[scalar-relativistic Hartree-Fock] isolated neutral Sn–Pt diatomic system, ΔE = E_pair − ΣE_atom, lowest electronic state identified (remark: not checked against measurements; lacks spin-orbit coupling, which matters here): V(r = 1.8 Å) = 7.808 eV, V(r = 2 Å) = 1.771 eV, V(r = 2.2 Å) = -0.329 eV
[RPBE//r²SCAN+rVV10] initially bare m-ZrO₂(-111) at an oxygen replacement density of 10.5 nm⁻², with 2 F taking the place of each O, reaction O(surface) + 2 HF(g) → 2 F(surface) + H2O(g), surface area of 1.33 nm² per cell (remark: not checked against measurements; a rebuilt layer, which a real surface needn't reach): ΔEr averaged over coverage from 0 to this value = -1.17 eV, mean energy change of the reaction on going from 6.8 nm⁻² to this coverage = -0.91 eV
[r²SCAN on HSE06 geometries] beta-Si3N4 [P63/m], C on N's site next to interstitial H, charge -1, spin 1/2, on the N site with 3 Si at a mean 1.74 Å, about Cs symmetry, nucleus: N with 3 Si at 1.71 to 1.74 Å, 1.74 Å from the atom with the most spin, mean of 2 alike, the higher in isotropic coupling's size of 2 such (remark: this charge is never the stable one): ¹⁴N NQCC = -2.04 MHz, spin-up minus spin-down electron count in the atom's Voronoi cell = 0.065 electrons
[transition-state theory on ωB97M-V//r²SCAN+rVV10] non-crystalline HfO₂ with 6.7 surface OH groups per square nanometer, reaction [C4H10O3P]* + Ru(tmm)(CO)3 → [C4H10O3P]Ru(tmm)(CO)2* + CO (Ru(tmm)(CO)3 = tricarbonyl(trimethylenemethane)ruthenium) at a full inhibitor layer of butylphosphonic acid (bound by BuPO3H2 + OH* → PC4H10O3* + H2O; 3.3 per nm²), less one molecule per cell,, 1.19 nm² supercell, gas pressure 10 Pa (remark: not checked against measurements; an unconfirmed saddle; one patch of a glass that a learned potential made; the separated products may be too high; with estimated vibrations): lg(r_net / s⁻¹) per site, competing pathways excluded, T = 150 °C = -11.1, lg(r_net / s⁻¹) per site, competing pathways excluded, T = 250 °C = -9.0, lg(r_net / s⁻¹) per site, competing pathways excluded, T = 350 °C = -7.6
[optB88-vdW//r²SCAN+rVV10] bare TiN(100) slab, reaction RuCp2 → C10H9Ru* + H* (by C-H scission, with the H going to the surface's N; RuCp2 = bis(cyclopentadienyl)ruthenium) at a full inhibitor layer of acetic acid (bound by AcOH → C2H3O2* + ½ H2; 5.6 per nm²), less one molecule per cell,, A = 1.78 nm² per cell (remark: not checked against measurements): ΔE‡ relative to the separated reactants = 0.71 eV, transition-state energy relative to the adsorbed state = 1.93 eV, transition-state energy difference between the inhibited and uninhibited surfaces (inhibited − uninhibited, each at its best site) = 0.40 eV, E(adsorbed products) − E(separated reactants) = 0.49 eV
[r²SCAN with HSE06 band edges] HfZrO₄ [#2], interstitial iron atom (Feᵢ), atomically ordered alloy (remark: a lower state may be missing; less sure for a partly filled d or f shell; the host's gap may be too narrow): (0/-) charge transition level above the VBM = 4.53 eV, (0/-) charge transition level below the CBM = 0.85 eV
[ωB97M-V//r²SCAN+rVV10] non-crystalline Al₂O₃ with 7.2 surface OH groups per square nanometer, reaction C3H9OSi* + H2O → C3H10OSi + OH* at a full inhibitor layer of (dimethylamino)trimethylsilane (bound by SiMe3(NMe2) + H* → SiC3H9* + C2H7N; 2.7 per nm²), A = 1.11 nm² per cell (remark: r2SCAN+rVV10 missed its lab check on layers' densities and losses; a higher saddle may lie on the way; one patch of a glass that a learned potential made; other bonds change too; the slab has a lower form): transition-state energy relative to the adsorbed state = 1.41 eV, ΔE‡ relative to the separated reactants = 0.52 eV
[HSE06-D3(BJ)//r²SCAN+rVV10] OH-terminated SiO₂(101) (α-cristobalite, single silanols, 4.9 OH nm⁻²), etch step (*O)Si(CH3)3 + HF(g) → *OH + SiF(CH3)3(g) (HF breaking the last Si-O back bond), simulation cell of 1.63 nm²: position of the slab's lowest empty electronic level after the step and loss of any gaseous product (vacuum level set to zero) = -1.45 eV